crystal, case, theory, remark, intensity-weighted mean harmonic frequency [cm-1]
Si(110) slab with H atoms on the remaining surface sites, "band of the Sb-H stretch of SbH2 bonded to Si (2 modes per cell) at the reacting site after the step SbH3(g) → SbH2* + H* (at two bonded surface atoms (bare Si and bare Si)), simulation cell of 1.3 nm²", rev-vdW-DF2, the product may have lower forms, 1833
"SiO2(101) (α-cristobalite, 4.9 single silanols/nm²)", "band of the bend of OH bonded to Hf and Si (mixed with the bend of OH bonded to Si; motion of the slab's own bonds; the higher in wavenumber of 2 such; 2 modes per cell) at the reacting site before the step Hf-O-H* + ZrCl4 → Hf-O-ZrCl3* + HCl (earlier: HfCl4 binds at O-H and loses Cl as HCl, then H2O replaces the grafted group's Cl with OH, releasing HCl (three times)), simulation cell of 1.6 nm²", rev-vdW-DF2, such values missed their lab check in r2SCAN+rVV10, 981